Computed values

With r2SCAN, we obtain for CdZn$_{2}$Mg$_{2}$O$_{5}$ in Cm a m$_{h}$* (harmonic average over directions) of 1.305 m_0, a highest Gamma-point phonon wavenumber of the calculated cell of 587.4 cm-1 and an E$_{mix}$ (ref. Mg$_{2}$Zn$_{3}$O$_{5}$ and Mg$_{2}$Cd$_{3}$O$_{5}$, both Imm2) of 4.467 meV/atom.
With r2SCAN, we obtain for rubidium hydrogen sulfide (RbHS) in Cmcm (P = 6 GPa) a mean atomic volume of 19 Å3/atom.
Calculations on RhNa$_{2}$CsCl$_{6}$ in R-3 (P = 6 GPa) with PBEsol yield a calculated energy band gap of 1.9 eV.
Calculations on AlV$_{6}$Sb in Pm-3 with r2SCAN yield a formation energy of -0.2 eV per atom.
Calculations on K2TiCl2I4 in C2/m with HLE16 (remark: doubtful) yield a m$_{h}$* (harmonic average over directions) of 1.379 m_0.
Calculations on Mg$_{2}$Cu$_{4}$SiGeS$_{8}$ in Pm with SevenNet-l3i5 (machine-learned potential) (remark: without LO-TO splitting) yield a maximum zone-center phonon frequency (no LO-TO splitting) of 482 cm-1.
Calculations on SrNaAs in F-43m with r2SCANh yield a calculated energy band gap of 2.2 eV.
Measurements on unstrained FeS (phase not stated) find a band gap of 0.1 eV. With PBEsol+DMFT, we obtain for FeS in P4/nmm (-2% uniaxial strain along [100]) a calculated energy band gap of 0.0 eV.
Calculations on Al$_{4}$InAs$_{2}$Sb$_{3}$ in Cm (ε_[010] = +1%, uniaxial) with PET-OMAD-S+D3(BJ) (machine-learned potential) (remark: without LO-TO splitting) yield a maximum zone-center phonon frequency (no LO-TO splitting) of 349 cm-1.
Calculations on Mo$_{3}$Ta$_{4}$ in I4/mmm with HSE06 yield a formation energy of -0.2 eV per atom.
With HSEsol, we obtain for IrV in P2$_{1}$/m a calculated energy band gap of 0.0 eV.
With HSE06+BSE, we obtain for MoSr$_{3}$O$_{6}$ in C2/m (keeping the Ba$_{3}$MoO$_{6}$ lattice) an E$_{B}$ of the lowest-lying direct exciton of 1.565 eV and an energy of the lowest optically active exciton of 2.771 eV.